| Formula | Space group | Functional | Bulk over shear modulus | Longitudinal sound speed [km/s] | Transverse sound speed [km/s] | Mean sound speed [km/s] | Debye temperature [K] | Minimum lattice thermal conductivity [W/(m K)] | observed |
|---|---|---|---|---|---|---|---|---|---|
| defect chalcopyrite cadmium thiogallate | I-4 | r2SCAN meta-GGA | 1.88 | 4.35 | 2.43 | 2.70 | 283 | 0.64 | CdGa2S4 (phase not stated): Debye temperature = 394 K (100 K, calorimetric, effective value from heat capacity at the stated temperature) |